Relaxed structures from a DFT study of interstitial Cu at the perfect screw dislocation in CdTe (F-43m)

They can include metastable forms and reference structures, such as a clean host or a free molecule. Learned potentials proposed many of the starting structures, and made any amorphous part.

The defect in the dipole's cell (Cd288CuTe288, charge +1), relaxed in r2SCAN:
577
Lattice="24.4714 -22.6404 2.3182 23.7863 22.6404 -2.3204 0 0 18.5481" pbc="T T T"
Te 14.293 10.792 -1.055
Cd 33.041 11.856 -0.908
Cd 30.342 8.1 -0.826
Cd 16.966 11.715 -0.751
Te 27.679 7.124 -0.673
Te 30.357 10.929 -0.728
Cd 22.308 7.985 -0.639
Te 22.32 10.821 -0.613
Cd 24.985 11.797 -0.605
Te 16.966 14.553 -0.637
Cd 19.63 15.521 -0.452
Cd 27.643 15.604 -0.509
Te 24.978 14.63 -0.438
Te 27.588 18.432 -0.222
Te 19.577 18.347 -0.133
Cd 22.234 19.333 -0.114
Te 2.291 -0.46 0.237
Cd 45.182 0.442 0.337
Cd 4.947 0.516 0.287
Cd 14.45 -3.309 0.479
Te 42.515 -0.537 0.468
Te 10.301 -0.438 0.511
Te 4.907 3.342 0.554
Cd 37.165 0.436 0.822
Cd 39.774 4.212 0.776
Cd 7.572 4.288 0.755
Te 7.574 7.124 0.814
Te 36.281 -4.313 0.897
Te 37.088 3.268 1.003
Te 39.743 7.046 0.972
Cd 10.261 8.008 1.097
Cd 36.088 -7.17 1.194
Cd 34.389 8.052 1.226
Te 12.95 3.24 1.299
Cd 12.958 11.716 1.252
Cd 11.922 -6.958 1.41
Cd 12.922 0.405 1.402
Te 15.628 6.996 1.387
Te 34.376 10.888 1.388
Cd 15.636 4.157 1.547
Cd 31.67 4.355 1.475
Te 31.693 7.176 1.48
Te 9.252 -7.947 1.613
Te 34.412 -0.235 1.573
Cd 18.3 7.944 1.586
Te 18.309 10.781 1.571
Cd 29.002 11.849 1.607
Te 11.932 -4.125 1.728
Te 20.992 3.254 1.733
Te 29.019 3.37 1.71
Te 23.66 7.067 1.683
Cd 26.324 8.044 1.651
Te 26.335 10.877 1.706
Cd 20.976 11.75 1.705
Te 18.348 -0.569 1.848
Cd 23.652 4.235 1.776
Te 28.998 14.68 1.791
Cd 29.006 0.551 1.916
Te 20.969 14.583 1.859
Cd 23.632 15.561 1.893
Cd 6.464 -3.23 1.982
Cd 34.122 -2.947 2.007
Te 26.372 -0.457 2.019
Cd 21 0.423 1.961
Cd 38.788 -3.351 2.149
Cd 26.235 19.37 2.122
Te 23.577 18.387 2.182
Cd 26.463 -3.268 2.431
Te 23.83 -4.27 2.454
Te 31.746 -4.23 2.513
Cd 18.51 -3.351 2.509
Te 46.536 -0.497 2.631
Te 6.289 -0.441 2.589
Cd 0.94 0.479 2.576
Cd 24.017 -18.406 2.837
Cd 23.945 -7.094 2.778
Te 15.862 -4.301 2.804
Cd 41.149 0.401 2.835
Cd 8.934 0.535 2.835
Te 21.348 -19.369 2.903
Te 21.284 -8.06 2.854
Te 29.332 -7.981 2.863
Te 24.004 -15.572 2.966
Cd 26.674 -14.613 2.978
Te 26.673 -11.774 2.953
Cd 21.301 -10.893 2.983
Cd 29.344 -10.828 3.039
Cd 32.02 -7.087 2.985
Cd 18.638 -14.669 3.089
Te 18.629 -11.835 3.15
Cd 15.923 -7.119 3.108
Te 38.482 -0.616 3.066
Te 41.105 3.239 3.071
Te 8.925 3.357 3.085
Te 34.732 -11.786 3.272
Cu 36.336 -4.262 3.341
Cd 38.408 8.02 3.315
Cd 35.753 4.246 3.356
Te 11.601 7.045 3.442
Cd 13.263 -10.804 3.506
Te 37.444 -8.079 3.535
Te 35.73 7.08 3.519
Cd 11.601 4.203 3.585
Te 14.295 10.776 3.592
Te 13.256 -7.967 3.685
Cd 14.29 7.938 3.689
Cd 33.041 11.855 3.73
Te 14.305 -0.661 3.844
Te 33.04 3.445 3.778
Cd 30.341 8.098 3.815
Cd 32.971 0.645 3.917
Te 16.968 3.193 3.89
Te 19.641 7.01 3.915
Te 30.356 10.928 3.911
Cd 16.969 11.703 3.888
Cd 40.115 -7.151 4.003
Cd 7.89 -7.02 3.959
Cd 19.63 4.172 4.036
Cd 27.662 4.295 4.03
Te 27.677 7.125 3.965
Cd 22.305 7.986 3.998
Te 22.318 10.822 4.023
Cd 24.983 11.798 4.032
Te 16.977 14.537 4
Cd 16.95 0.348 4.122
Te 25.006 3.311 4.103
Cd 27.641 15.605 4.129
Cd 10.465 -3.176 4.174
Te 30.37 -0.411 4.244
Te 24.976 14.631 4.2
Cd 19.634 15.518 4.187
Te 7.823 -4.183 4.264
Te 22.368 -0.508 4.305
Cd 25.016 0.485 4.323
Te 27.588 18.433 4.415
Te 40.09 -4.336 4.453
Cd 42.74 -3.339 4.53
Te 19.595 18.343 4.511
Cd 22.246 19.335 4.524
Te 19.854 -4.305 4.842
Te 27.795 -4.24 4.775
Cd 22.497 -3.315 4.759
Cd 30.397 -3.196 4.798
Te 2.29 -0.46 4.874
Cd 4.946 0.515 4.925
Cd 45.178 0.439 4.979
Te 25.365 -19.333 5.145
Te 25.299 -8.023 5.109
Cd 14.449 -3.31 5.115
Te 42.513 -0.545 5.112
Te 10.301 -0.44 5.149
Cd 19.995 -18.444 5.241
Cd 28.031 -18.369 5.194
Cd 19.937 -7.126 5.169
Cd 27.963 -7.065 5.162
Te 4.905 3.341 5.191
Te 28.023 -15.534 5.299
Cd 22.653 -14.654 5.291
Te 22.649 -11.818 5.3
Cd 25.317 -10.86 5.266
Te 19.98 -15.609 5.395
Cd 30.696 -14.59 5.439
Te 30.697 -11.748 5.374
Te 17.272 -8.065 5.418
Te 33.393 -7.989 5.354
Cd 39.774 4.209 5.419
Cd 7.571 4.286 5.393
Cd 17.283 -10.896 5.479
Cd 37.176 0.417 5.477
Te 7.571 7.121 5.452
Cd 33.383 -10.846 5.566
Te 37.092 3.253 5.638
Te 39.742 7.044 5.61
Cd 10.258 8.004 5.736
Te 14.601 -11.785 5.797
Te 36.298 -4.397 5.787
Cd 36.097 -7.256 5.881
Te 12.95 3.238 5.937
Cd 34.389 8.048 5.864
Cd 12.96 11.694 5.905
Cd 11.921 -6.959 6.048
Cd 12.921 0.403 6.04
Te 15.628 6.991 6.029
Te 34.376 10.884 6.025
Cd 31.672 4.346 6.119
Te 31.694 7.168 6.118
Te 34.417 -0.245 6.201
Cd 15.636 4.154 6.186
Cd 18.299 7.941 6.225
Te 18.31 10.777 6.214
Cd 29 11.85 6.244
Te 9.251 -7.947 6.251
Te 29.02 3.364 6.346
Te 23.658 7.068 6.32
Cd 26.322 8.045 6.288
Te 26.334 10.878 6.343
Cd 20.975 11.749 6.344
Te 11.931 -4.126 6.364
Te 20.99 3.254 6.37
Cd 23.649 4.236 6.414
Te 28.997 14.681 6.429
Te 18.346 -0.57 6.485
Te 20.968 14.582 6.501
Cd 23.629 15.561 6.532
Cd 6.464 -3.23 6.619
Cd 34.094 -2.955 6.581
Cd 20.998 0.424 6.597
Cd 29.013 0.544 6.556
Te 26.375 -0.459 6.657
Te 23.582 18.388 6.823
Cd 26.238 19.371 6.76
Cd 38.772 -3.371 6.88
Te 23.838 -4.268 7.094
Te 31.738 -4.243 7.143
Cd 18.508 -3.352 7.146
Cd 26.475 -3.27 7.081
Te 6.289 -0.441 7.226
Cd 0.941 0.482 7.214
Te 46.538 -0.495 7.27
Cd 23.945 -7.092 7.416
Te 15.861 -4.302 7.44
Te 21.347 -19.372 7.542
Cd 24.017 -18.407 7.475
Te 21.284 -8.06 7.492
Te 29.336 -7.981 7.5
Cd 41.138 0.391 7.481
Cd 8.934 0.534 7.472
Te 24.004 -15.572 7.604
Cd 26.674 -14.614 7.617
Te 26.673 -11.774 7.591
Cd 21.3 -10.893 7.621
Cd 32.029 -7.097 7.645
Cd 18.637 -14.67 7.728
Cd 29.344 -10.826 7.68
Cd 15.922 -7.12 7.745
Te 38.473 -0.622 7.729
Te 41.104 3.232 7.711
Te 8.925 3.357 7.722
Te 18.628 -11.836 7.787
Te 34.73 -11.792 7.912
Cd 35.753 4.236 7.994
Cd 38.406 8.017 7.953
Cd 13.262 -10.806 8.144
Te 11.602 7.044 8.08
Te 37.454 -8.118 8.211
Cd 11.601 4.202 8.223
Te 35.73 7.072 8.155
Te 14.301 10.767 8.244
Te 13.255 -7.969 8.323
Cd 14.291 7.933 8.335
Te 33.045 3.421 8.413
Cd 30.34 8.099 8.449
Cd 33.04 11.855 8.366
Te 14.305 -0.661 8.482
Te 16.968 3.192 8.53
Te 30.355 10.928 8.546
Cd 16.971 11.705 8.53
Cd 40.115 -7.149 8.628
Cd 7.889 -7.02 8.596
Cd 32.991 0.616 8.577
Te 19.642 7.009 8.555
Te 27.677 7.123 8.6
Cd 22.306 7.986 8.636
Te 16.97 14.535 8.643
Te 25.006 3.311 8.739
Cd 19.63 4.171 8.675
Cd 27.662 4.293 8.665
Te 22.318 10.822 8.662
Cd 24.983 11.798 8.67
Cd 10.465 -3.176 8.811
Cd 16.95 0.348 8.761
Te 24.976 14.631 8.838
Cd 19.624 15.515 8.829
Cd 27.641 15.606 8.767
Te 7.823 -4.183 8.901
Te 22.367 -0.508 8.941
Te 30.378 -0.419 8.88
Cd 25.016 0.484 8.958
Te 40.113 -4.362 9.132
Te 27.59 18.434 9.054
Cd 42.74 -3.351 9.169
Te 19.601 18.34 9.153
Cd 22.248 19.334 9.165
Te 27.823 -4.235 9.417
Cd 22.494 -3.316 9.393
Te 19.852 -4.306 9.478
Cd 30.439 -3.202 9.458
Te 2.292 -0.458 9.511
Cd 45.173 0.437 9.616
Cd 4.948 0.518 9.562
Te 25.301 -8.021 9.746
Te 25.368 -19.33 9.783
Cd 28.034 -18.364 9.831
Cd 19.936 -7.127 9.806
Cd 27.965 -7.062 9.797
Cd 14.449 -3.31 9.752
Te 42.514 -0.553 9.751
Te 10.301 -0.439 9.786
Te 4.907 3.344 9.828
Cd 19.993 -18.447 9.879
Te 28.029 -15.528 9.937
Cd 22.652 -14.655 9.928
Te 22.65 -11.818 9.937
Cd 25.317 -10.859 9.903
Te 19.98 -15.611 10.033
Te 30.712 -11.735 10.01
Te 33.435 -7.956 9.993
Te 36.309 -4.261 10.019
Cd 7.572 4.292 10.029
Cd 30.701 -14.577 10.076
Cd 17.282 -10.897 10.116
Te 17.272 -8.066 10.056
Cd 37.138 0.411 10.143
Cd 39.771 4.205 10.057
Te 7.574 7.127 10.088
Cd 33.397 -10.808 10.201
Te 39.742 7.041 10.247
Te 37.09 3.251 10.279
Te 14.6 -11.788 10.434
Cd 10.261 8.015 10.37
Cd 36.123 -7.026 10.482
Cd 34.389 8.047 10.497
Cd 12.949 11.749 10.521
Te 12.95 3.238 10.575
Cd 11.921 -6.96 10.684
Cd 12.922 0.404 10.678
Cd 31.674 4.345 10.745
Te 15.631 6.99 10.673
Te 31.694 7.167 10.75
Te 34.376 10.884 10.66
Cd 15.637 4.152 10.827
Te 9.251 -7.947 10.887
Te 34.404 -0.291 10.863
Cd 18.301 7.942 10.865
Cd 26.323 8.043 10.924
Te 18.312 10.777 10.856
Cd 29.001 11.849 10.881
Te 11.931 -4.126 11.002
Te 20.991 3.254 11.008
Te 29.022 3.362 10.979
Te 23.659 7.067 10.957
Te 26.335 10.877 10.98
Cd 20.976 11.748 10.983
Te 18.347 -0.57 11.122
Cd 23.651 4.235 11.051
Te 20.968 14.581 11.139
Te 28.998 14.681 11.065
Cd 20.999 0.423 11.234
Cd 29.014 0.541 11.186
Cd 23.629 15.56 11.17
Cd 6.465 -3.228 11.257
Cd 34.225 -3.057 11.256
Te 26.375 -0.459 11.291
Cd 26.24 19.371 11.399
Cd 38.546 -3.436 11.52
Te 23.583 18.387 11.464
Te 23.836 -4.269 11.727
Cd 26.473 -3.27 11.706
Te 31.785 -4.222 11.804
Cd 18.508 -3.352 11.783
Cd 0.942 0.483 11.85
Te 46.54 -0.495 11.906
Te 6.291 -0.439 11.862
Cd 24.016 -18.407 12.112
Te 21.284 -8.061 12.128
Te 29.338 -7.98 12.134
Cd 23.944 -7.093 12.051
Te 15.861 -4.302 12.077
Cd 41.121 0.378 12.111
Cd 8.935 0.538 12.109
Te 21.347 -19.372 12.18
Te 24.005 -15.572 12.241
Te 26.676 -11.773 12.227
Cd 26.675 -14.613 12.252
Cd 21.3 -10.894 12.257
Cd 29.348 -10.825 12.312
Cd 32.025 -7.077 12.257
Te 41.1 3.224 12.348
Cd 18.636 -14.671 12.365
Te 18.628 -11.837 12.424
Cd 15.922 -7.12 12.382
Te 38.461 -0.636 12.376
Te 8.927 3.361 12.358
Te 34.732 -11.781 12.545
Cd 35.751 4.243 12.627
Cd 38.407 8.019 12.589
Te 11.603 7.051 12.714
Cd 13.262 -10.806 12.78
Te 37.43 -8.06 12.805
Te 35.729 7.079 12.791
Cd 11.602 4.208 12.858
Te 14.293 10.793 12.861
Te 13.255 -7.969 12.959
Te 33.04 3.437 13.048
Cd 14.288 7.955 12.964
Cd 33.041 11.855 13.002
Te 14.306 -0.661 13.119
Cd 30.343 8.096 13.084
Cd 7.89 -7.019 13.233
Cd 32.984 0.632 13.189
Te 16.97 3.192 13.168
Te 19.644 7.008 13.193
Te 27.679 7.122 13.236
Te 30.357 10.926 13.182
Cd 16.966 11.719 13.163
Cd 40.093 -7.142 13.264
Cd 19.632 4.171 13.312
Cd 27.666 4.292 13.299
Cd 22.308 7.985 13.274
Te 22.321 10.821 13.3
Cd 24.985 11.798 13.308
Te 16.962 14.552 13.277
Cd 10.465 -3.175 13.448
Cd 16.951 0.347 13.398
Te 25.008 3.31 13.375
Cd 27.642 15.605 13.404
Te 7.823 -4.182 13.538
Te 30.373 -0.41 13.517
Te 24.977 14.63 13.475
Cd 19.623 15.518 13.461
Te 22.369 -0.508 13.578
Cd 25.018 0.484 13.593
Te 40.078 -4.338 13.715
Te 27.59 18.433 13.693
Cd 42.717 -3.34 13.786
Te 19.581 18.346 13.774
Cd 22.235 19.332 13.797
Te 27.811 -4.238 14.048
Cd 22.496 -3.316 14.028
Te 19.853 -4.306 14.115
Cd 30.418 -3.196 14.077
Te 2.293 -0.458 14.147
Cd 45.174 0.438 14.25
Cd 4.949 0.518 14.198
Te 25.368 -19.329 14.42
Te 25.3 -8.023 14.382
Cd 19.937 -7.126 14.443
Cd 27.965 -7.064 14.429
Cd 14.449 -3.31 14.389
Te 42.512 -0.546 14.383
Te 10.302 -0.437 14.422
Cd 19.987 -18.451 14.515
Cd 28.034 -18.364 14.468
Cd 25.317 -10.86 14.538
Te 4.909 3.345 14.465
Te 28.029 -15.528 14.573
Cd 22.65 -14.657 14.565
Te 22.65 -11.819 14.573
Te 30.71 -11.736 14.646
Te 33.421 -7.959 14.619
Te 19.978 -15.614 14.669
Cd 30.701 -14.578 14.712
Te 17.272 -8.065 14.692
Te 36.27 -4.249 14.71
Cd 37.145 0.429 14.748
Cd 39.771 4.209 14.689
Cd 7.573 4.292 14.666
Te 7.575 7.128 14.725
Cd 17.282 -10.896 14.753
Cd 33.395 -10.81 14.834
Te 37.087 3.265 14.916
Te 39.742 7.045 14.883
Cd 10.262 8.015 15.006
Te 14.6 -11.785 15.07
Cd 36.101 -7.027 15.094
Cd 34.389 8.051 15.134
Te 12.951 3.241 15.21
Cd 12.951 11.746 15.153
Cd 11.921 -6.959 15.321
Cd 12.922 0.406 15.314
Te 15.628 6.998 15.301
Te 34.376 10.887 15.297
Cd 31.674 4.349 15.383
Te 31.694 7.171 15.389
Te 9.252 -7.947 15.524
Te 34.399 -0.245 15.489
Cd 15.636 4.16 15.46
Cd 18.3 7.946 15.499
Te 18.309 10.783 15.487
Cd 29.003 11.848 15.517
Te 11.931 -4.125 15.638
Te 20.993 3.253 15.645
Te 29.021 3.367 15.618
Te 23.662 7.066 15.594
Cd 26.326 8.042 15.56
Te 26.337 10.876 15.617
Cd 20.976 11.75 15.618
Cd 23.653 4.234 15.687
Te 28.999 14.68 15.702
Cd 34.14 -2.994 15.809
Te 18.348 -0.57 15.76
Cd 29.01 0.547 15.82
Te 20.967 14.584 15.772
Cd 23.63 15.561 15.805
Cd 6.465 -3.229 15.895
Te 26.374 -0.458 15.929
Cd 21 0.423 15.871
Cd 26.233 19.37 16.035
Cd 38.59 -3.395 16.078
Te 23.575 18.388 16.096
Cd 26.471 -3.27 16.341
Te 23.835 -4.269 16.364
Te 31.756 -4.22 16.431
Cd 18.509 -3.352 16.419
Te 46.539 -0.496 16.54
Te 6.29 -0.439 16.5
Cd 0.942 0.481 16.486
Cd 24.016 -18.407 16.748
Cd 23.945 -7.093 16.688
Te 15.861 -4.302 16.714
Cd 41.125 0.387 16.741
Cd 8.935 0.537 16.746
Te 21.347 -19.372 16.815
Te 21.285 -8.06 16.765
Te 29.332 -7.981 16.771
Te 24.004 -15.572 16.877
Cd 26.674 -14.613 16.889
Te 26.674 -11.774 16.863
Cd 21.3 -10.893 16.893
Cd 29.345 -10.826 16.947
Cd 32.017 -7.074 16.876
Cd 18.637 -14.67 17
Cd 15.922 -7.119 17.019
Te 38.462 -0.623 16.991
Te 41.101 3.231 16.982
Te 8.927 3.36 16.995
Te 18.629 -11.835 17.061
Te 34.732 -11.779 17.18
Cd 38.408 8.021 17.224
Cd 35.749 4.25 17.263
Cd 13.262 -10.804 17.417
Te 37.432 -8.053 17.424
Te 11.603 7.05 17.35
Te 35.729 7.084 17.43
Cd 11.602 4.207 17.495
Te 13.255 -7.967 17.596
Cd 14.289 7.952 17.598
Te 33.04 3.443 17.69
Te 14.306 -0.66 17.756
Cd 32.973 0.639 17.823
Te 16.969 3.194 17.801
Te 19.644 7.009 17.827
Cd 40.096 -7.143 17.909
Cd 7.891 -7.02 17.87
Cd 19.632 4.171 17.947
Cd 27.664 4.295 17.937
Cd 16.95 0.349 18.034
Te 25.008 3.311 18.014
Cd 10.466 -3.175 18.085
Te 7.824 -4.183 18.175
Te 22.368 -0.508 18.215
Te 30.368 -0.403 18.157
Cd 25.016 0.485 18.231
Te 40.082 -4.317 18.315
Cd 42.738 -3.326 18.423
Te 27.805 -4.236 18.687
Cd 22.493 -3.316 18.665
Cd 30.408 -3.186 18.708
Te 19.851 -4.306 18.752
Te 25.3 -8.022 19.019
Te 25.367 -19.331 19.056
Cd 28.033 -18.367 19.104
Cd 19.937 -7.126 19.08
Cd 27.963 -7.063 19.068
Cd 19.989 -18.448 19.151
Te 28.026 -15.531 19.21
Cd 22.651 -14.656 19.201
Te 22.649 -11.818 19.21
Cd 25.317 -10.86 19.175
Te 19.979 -15.612 19.305
Cd 30.698 -14.585 19.349
Te 30.702 -11.742 19.284
Te 17.272 -8.064 19.329
Te 33.395 -7.975 19.255
Cd 17.283 -10.895 19.389
Cd 33.387 -10.832 19.473
Te 14.601 -11.784 19.707
